Computed values

substitutional W on Al sites at the RuAl(110)/O-terminated α-quartz SiO2(0001) coincidence interface, minimum-energy site, areal solute density 1/1.26 nm⁻², commensurate 10:6 surface cells, θ = 0°, ε(SiO2) = 1.1%, -1% / r2SCAN (remark: an idealized interface, with no sites tried inside the SiO2; the partner has distorted; may not be fully relaxed; the host has moments that may be an artifact; the interface was relaxed in a higher electronic state) / shortest W-Ru distance from the solute 2.46 Å / shortest W-Al distance from the solute 2.91 Å / net Bader charge of the W solute 0.82 e / atomic volume of the W solute (Voronoi) 14.7 Å^3